molybdenite (molybdenum disulfide) in P63/mmc, no. 194, P_S–O_S center, 2H polytype, at the measured lattice, charge -1, C3v symmetry, atom: the defect's P, with 3 Mo and 1 O as neighbours by r2SCAN meta-GGA → ωE (stiffest axis, all other atoms clamped) 385 cm^-1, Einstein-oscillator wavenumber ν̃_E for one atom vibrating along its second-stiffest axis in an otherwise rigid lattice 297 cm^-1, Einstein wavenumber along the softest principal axis (all other atoms fixed) 294 cm^-1
amorphous Ta2O5 with 4.7 OH per nm², N atom (in C9H24N3Zr; bonded to 2 C and Zr; N-C 1.45 to 1.46 Å, N-Zr 2.07 Å) of the adsorbed product of the step O-H* + Zr(NEtMe)4 → O-Zr(NEtMe)3* + HNEtMe, coverage 0.79 per nm² by r2SCAN ΔSCF on r2SCAN+rVV10 geometries (remark: not checked against measurements; one small patch, and a learned potential made the glass; the surface is metastable, as it has a lower form; the product may have lower forms) → N 1s binding energy shift relative to N bonded to 2 C and Zr in gas-phase TEMAZ -0.68 eV, initial-state part of the N 1s shift (relative to N bonded to 2 C and Zr in gaseous Zr(NEtMe)4) 0.12 eV, final-state (screening) part of the N 1s shift (relative to N bonded to 2 C and Zr in gaseous Zr(NEtMe)4) -0.80 eV
diamond cubic Si in Fd-3m, Ga on Si's site next to interstitial Mn, charge 0, spin 2, about Cs symmetry, nucleus: Si with 4 Si at 2.33 to 2.36 Å, 4.82 Å from the atom with the most spin, mean of 2 alike by HSE06 hybrid DFT → spin density integrated over the atom's Voronoi cell 0.015 electrons, s-projected spin magnetization within the atom's PAW sphere 0.002 electrons, p-orbital spin population in the atom's PAW sphere 0.008 electrons
a-SiO2 with 1.4 free OH/nm², one impact of a neutral 5 eV F atom, incident along the normal, aimed at a point 0.1 Å from the highest Si atom, on a line that passes 1.28 Å from O at the top and 1.96 Å from H 0.1 Å above the top, slab at 0 K, depths below the host's highest atom, negative above it by r2SCAN molecular dynamics (remark: one trajectory, not a mean; a learned potential made the glass) → depth coordinate of the projectile at time 85 fs -0.60 Å, depth coordinate of the projectile at time 125.5 fs -0.43 Å, depth coordinate of the projectile at time 184.7 fs 0.10 Å, depth coordinate of the projectile at time 263.8 fs 0.71 Å, depth coordinate of the projectile at time 304.3 fs 0.84 Å, depth coordinate of the projectile at time 385.3 fs 0.80 Å
dissociation of adsorbed CH3N(CH)CH3 into adsorbed N(CH3)2 and CH on the Al-terminated (110) surface of D0₂₃ ZrAl3 by r2SCAN+rVV10//rev-vdW-DF2 (remark: the same calculation in rev-vdW-DF2 missed its lab check) → energy barrier for the surface reaction from the adsorbed initial state 0.82 eV
Ge at the CSL interface of Cu(111) with two graphene layers, solute on the most open Cu site, interfacial coverage 1 atom / 0.66 nm², surface cells matched 12:13, rotation 16.1°, graphene strained -1.5% and -1.5% by r2SCAN+rVV10 (remark: not checked against measurements; an idealized interface, with no sites tried inside the graphene) → segregation energy relative to a substitutional site in bulk Cu (negative = favorable segregation) -0.74 eV
tetragonal zirconium silicate in I41/amd, no. 141, Rh_Si center by HSE06 hybrid DFT → ZPL position for electron capture by a center of charge 0 3.32 eV, dFC (electron capture, initial charge state 0) 0.87 eV, avg. phonon energy (e⁻ capture at q = 0) 76 meV, classical ΔEb for nonradiative electron capture at charge 0 1.72 eV, PL band maximum ħω_max for radiative capture of a CBM electron in charge state 0 2.45 eV, PL FWHM (300 K, electron capture, initial charge 0) 0.64 eV
Cl on O's site in amorphous In-Zn oxide (In:Zn = 2:1), mean over sites, Fermi level at the conduction band minimum, against ½Cl2 and ½O2 by r2SCAN meta-GGA (remark: a learned potential made the glass; not checked against measurements; some sites trap no further electrons) → charged-state formation energy (q = +1) 0.63 eV
diamond-cubic Ge in Fd-3m, C on Ge's site next to S on Ge's site, at the measured lattice, charge +1, spin 1/2, about C3v symmetry, nucleus: C with 3 Ge at 1.99 to 2.00 Å, part of the defect and with the most spin by DD-PBE0 on HSE06 geometries → A_iso(¹³C) 68.7 MHz, ¹³C anisotropic hyperfine parameter b (A∥ = a + 2b) 46.8 MHz, spin density integrated over the atom's Voronoi cell 0.530 electrons
t-HfO2 (P42/nmc) with 12.5% La on cation sites and compensating O vacancies on 3.12% of O sites, the dopants filling successive adjacent cation planes perpendicular to the a axis of the polar phase, no applied stress or strain, modeled with a Hf28La4O62 cell by DFT-LDA (remark: not checked against measurements; the tetragonal cell is distorted, and is tetragonal only on average) → smallest pseudocubic lattice constant 5.071 Å, second-longest pseudocubic lattice parameter 5.104 Å, pseudocubic long-axis length 5.129 Å
ZrB2 in P6/mmm, dissolved Cr, rich limits set by the pure elements or spontaneous vacancies, ignoring other compounds by optB86b-vdW on r2SCAN geometries (remark: the same calculation in r2SCAN missed its lab check; may not be converged with the cell's size; this route is in doubt) → activation energy for Zr-vacancy-mediated diffusion at equilibrium under Zr-rich conditions, referenced to the most stable site 10.26 eV, Q (V_Zr mechanism, equilibrium, B-rich, from the most stable site) 7.10 eV
a single Nb adatom at a close-packed step of Mo(110) by transition-state theory on PBEsol with r2SCAN+rVV10's prefactor (remark: the same calculation in r2SCAN+rVV10 missed its lab check on barriers) → Γ_hop per path for step descent at 25 °C 2.2e-14 s⁻¹, Γ_hop per path for step descent at 100 °C 3.8e-09 s⁻¹, Γ_hop per path for step descent at 250 °C 0.0037 s⁻¹, Γ_hop per path for step descent at 400 °C 7.6 s⁻¹
amorphous ternary oxide containing indium and gallium in a mole ratio of 3 to 1, O atom (bonded to 3 In and 1 Ga at 2.07 to 2.39 Å), quenched structure 5, no defects by HSE06 on r2SCAN geometries (remark: such values missed their lab check; a learned potential made the glass; the sign means little, as η is near 1) → ¹⁷O quadrupole coupling constant (C_Q) 1.29 MHz
Pb-alloyed SrTiO3 perovskite with 1 Pb on the Sr sublattice per 8 formula units, stress-free, space group R3, pseudocubic axes a ≤ b ≤ c, single domain at 0 K and fixed strain by DFT-LDA (remark: the same calculation in r2SCAN+rVV10 missed its lab check; seems to include a switch that may be irreversible; the cell is polar, so this may be a frozen ferroelectric's response; omits the quantum motion that keeps real SrTiO3 non-polar) → large-signal permittivity along c over ±1 MV/cm 255, induced polarization at 1 MV/cm in the stiffer direction along the c axis 12.47 μC cm⁻², volumetric energy density stored at a c-axis bias of 1 MV/cm of the stiffer polarity 5.05 J/cm³, field-induced polarization at 1 MV/cm along c (softer field polarity) 32.57 μC cm⁻², stored energy density W at E = 1 MV/cm (E ∥ c, softer sense) 5.02 J/cm³
dissociation CoCl* → Co* + Cl* on Co/Si-terminated CoSi2(110) by rev-vdW-DF2 (remark: this method missed its lab check) → energy barrier for the surface reaction from the adsorbed initial state 0.05 eV
(-111) face of monoclinic-phase HfO2 hydroxylated to 2.3 terminal and 2.3 bridging OH nm⁻² with 2.3 coadsorbed H2O nm⁻², O atom (bonded to H and C; accepting an H bond from O, donating an H bond to O) of intact adsorbed hexafluoroacetylacetone (enol), adsorbate coverage of 0.76 per nm² by HSE06 ΔSCF on r2SCAN+rVV10 geometries (remark: not checked against measurements; at best metastable, as a reacted form is lower; a bond of the surface opens) → oxygen 1s core-level binding-energy shift relative to O bonded to H and C in gaseous Hhfac -2.80 eV
unpassivated (001) face of β-Mo2N, ordered monolayer of the amine C18H39N (R-NH2 → RNH2*, R = octadecyl), molecular coverage 3.69 nm⁻², 2 per periodic cell by r2SCAN+rVV10 on rev-vdW-DF2 geometries (remark: not checked against measurements; r2SCAN+rVV10's magnetism here may be an artefact) → work function of the surface without the monolayer 3.80 eV
amorphous In-Ga-Zn oxide (In:Ga:Zn = 4:1:1), In atom (bonded to 6 O; 3.26 Å from the defect) at interstitial H (charge -1; as a hydroxyl; nearest metals Zn at 2.4 Å, In at 2.6 Å, In at 2.7 Å, In at 3.0 Å and In at 3.3 Å) by r2SCAN meta-GGA (remark: not checked against measurements; a learned potential made the glass; metals trap two of the electrons, and in HSE06 such forms are almost never as stable as charge +1; includes a lasting rearrangement of the glass; without the cell's charged background, about 0.2 eV higher per unit of positive charge; with the core hole its sign may differ) → initial-state chemical shift of the In 1s binding energy from its mean in the defect-free film -0.31 eV, ΔEB(In 1s, initial state) with respect to the same site in the defect-free cell 0.07 eV
wurtzite GaN with 4.17% Sr and 4.17% Ge on the cation sublattice, fully relaxed, single Ga44Sr2Ge2N48 SQS by r2SCAN+rVV10 (remark: not checked against measurements) → cell length a 3.206 Å, c 5.215 Å
the aqueous oxidation of the Ga-As bond of Ga(OH)2(H2O)-AsH2 (a cluster model of GaAs) by Cl2, 3 further explicit waters, etchant at 1 mol/L, multistep oxidation by ωB97M-V/SMD//B3LYP-D4 (remark: this method missed its lab check; rough, as its top isn't a saddle; the metal has fewer neighbors than in many solids, so may react far more easily than its film; the metal may hold too few waters; ωB97M-V's barriers on metals are below measured ones) → ΔG‡ component at 25 °C from the electronic energy in vacuum -141.6 kJ mol⁻¹, continuum solvation term of the activation Gibbs energy ΔG‡ at 25 °C 77.3 kJ mol⁻¹, ZPE correction to the activation free energy at 25 °C 12.9 kJ mol⁻¹, thermal enthalpy term in the activation free energy at 25 °C -4.9 kJ mol⁻¹, entropic component of the activation free energy (−TΔS, 25 °C) 65.5 kJ mol⁻¹
amorphous In-Ga-Zn oxide (In:Ga:Zn = 1:2:1), O atom (bonded to 3 In and 1 Ga; 3.71 Å from the defect) at an O vacancy with one H 3.9 Å away (charge -1; as H on metal; the missing O was bonded to 1 In and 2 Ga; the metals nearest to the vacant site are In at 1.4 Å, Ga at 1.7 Å, Zn at 2.2 Å, Ga at 2.8 Å and Zn at 3.6 Å) by r2SCAN meta-GGA (remark: such values missed their lab check; a learned potential made the glass; metals trap two of the electrons, and in HSE06 such forms are almost never as stable as charge +1; the sign means little, as η is near 1) → ¹⁷O quadrupole coupling constant (C_Q) 2.24 MHz, quadrupole asymmetry parameter η 0.96
cubic tungsten in Im-3m, no. 229, (211) facet, reconstruction not included by DFT (PBEsol) (remark: not checked against measurements) → WF 4.42 eV [measured: work function 4.5 eV ((211) face, photoelectric)]
triclinic ordered GeSe0.25S0.75 in P-1, no. 2, As_S center, ordered compound, not a random alloy, Wyckoff site 2i, 3 × Ge at d_avg = 2.44 Å by HSE06 hybrid DFT (remark: a charge may not be stable; not checked against measurements) → ZPL position for electron capture by a center of charge 0 1.41 eV, dFC (electron capture, initial charge state 0) 0.20 eV, avg. phonon energy (e⁻ capture at q = 0) 23 meV, Huang–Rhys factor (lower bound) for electron capture in the 0 charge state 8.6, classical ΔEb for nonradiative electron capture at charge 0 1.88 eV, PL band maximum ħω_max for radiative capture of a CBM electron in charge state 0 1.21 eV
Si0.5Ge0.5(100)-2×1:H (one per dimer atom) + O (13.1 per nm²), recoil ejection of H from the surface, 6.822 eV primary knock-on atom H in the topmost position, 1 H–O bond to the slab, directed along the normal toward vacuum, 1.22 nm² cell, 0 K, one simulation by r2SCAN molecular dynamics → restoring force on H at 1.53 fs 4.63 eV/Å, restoring force on H at 3.34 fs 5.67 eV/Å, restoring force on H at 6.22 fs 2.60 eV/Å, restoring force on H at 12.96 fs 0.40 eV/Å